Calculated properties

Task: estimate the r2SCAN meta-GGA result for Mg2YAg in F-43m, #216.
Answer: length of lattice vector a 7.086 angstrom, ρ_calc 4.580 g cm⁻³, ⟨dNN⟩ 3.069 angstrom and separation of the closest pair of atoms 3.069 angstrom

Task: estimate the r2SCAN meta-GGA result for TiHg in P4/mmm.
Answer: length of lattice vector a 2.997 angstrom, lattice constant c 4.133 angstrom, ρ_calc 11.11 g cm⁻³, ⟨dNN⟩ 2.960 angstrom and separation of the closest pair of atoms 2.960 angstrom
When it is measured, a = 3.009, c = 4.041 Å (AuCu (L1_0) type).

Q: What does r2SCAN+rVV10 give for a Sb-for-Ge substitution (SbGe) in GeAs2Te4 in R-3m, #166 (1 in 4)?
A: The length of lattice vector a is 4.124 angstrom, the lattice constant c is 40.03 angstrom, the doped-site bond distance d_avg, averaged over the 6 nearest neighbours is 3.024 angstrom and the change in average atomic volume is 1.167 %.

Q: What does r2SCAN meta-GGA give for SnGe in P63/mmc, #194?
A: The length of lattice vector a is 4.327 angstrom, the lattice constant c is 14.19 angstrom, the ρ_calc is 5.522 g cm⁻³, the ⟨dNN⟩ is 2.555 angstrom and the average bond length from Ge to its 4 closest atoms is 2.604 angstrom.

Task: estimate the r2SCAN meta-GGA result for P substituting for Ge in LaYGeSe in R3m (1 in 7).
Answer: length of lattice vector a 4.253 angstrom, lattice constant c 20.93 angstrom, doped-site bond distance d_avg, averaged over the 6 nearest neighbours 2.940 angstrom and change in average atomic volume -0.969 %

Q: What does r2SCAN meta-GGA give for a C-for-B substitution (CB) in SrRh2B2 in Fddd, #70 (1 in 12)?
A: The length of lattice vector a is 6.033 angstrom, the lattice constant b is 9.384 angstrom, the lattice constant c is 10.60 angstrom, the doped-site bond distance d_avg, averaged over the 4 nearest neighbours is 2.063 angstrom and the change in average atomic volume is -0.558 %.

Q: What does r2SCAN meta-GGA give for WPt3 in P63/mmc?
A: The length of lattice vector a is 5.526 angstrom, the lattice constant c is 4.621 angstrom, the ρ_calc is 20.90 g cm⁻³, the ⟨dNN⟩ is 2.700 angstrom and the separation of the closest pair of atoms is 2.679 angstrom.

Task: estimate the r2SCAN meta-GGA result for a F-for-O substitution (FO) (next to 3 Cd and 1 Cu) in CuCdZn2O4 in P3m1, #156 (25% F).
Answer: length of lattice vector a 3.269 angstrom, lattice constant c 11.44 angstrom, doped-site bond distance d_avg, averaged over the 4 nearest neighbours 2.299 angstrom and change in average atomic volume 3.503 %

Task: estimate the r2SCAN meta-GGA result for Ga3AlP2As2 in Pm, #6.
Answer: length of lattice vector a 5.553 angstrom, lattice constant b 3.935 angstrom and lattice constant c 7.875 angstrom

Task: estimate the r2SCAN+D3(BJ) result for ScCl in R-3m, #166.
Answer: length of lattice vector a 3.498 angstrom, lattice constant c 26.29 angstrom, ρ_calc 2.876 g cm⁻³, ⟨dNN⟩ 2.567 angstrom and mean interlayer d-spacing 8.762 angstrom
Experiment gives ScCl (R-3m) a = 3.473, c = 26.71 Å (single crystal, X-ray diffraction).

Task: estimate the r2SCAN meta-GGA result for a Mg-for-Rh substitution (MgRh) in Ti2Rh in I4/mmm, #139 (1 in 9).
Answer: length of lattice vector a 3.062 angstrom, lattice constant c 9.879 angstrom, doped-site bond distance d_avg, averaged over the 8 nearest neighbours 2.733 angstrom and change in average atomic volume 1.569 %

Task: estimate the r2SCAN+D3(BJ) result for an I-for-S substitution (IS) (site 1 of 3) in In2Ga2S3Te in P3m1, #156 (1 in 12).
Answer: length of lattice vector a 3.883 angstrom, lattice constant c 16.54 angstrom, doped-site bond distance d_avg, averaged over the 3 nearest neighbours 2.930 angstrom and change in average atomic volume 2.544 %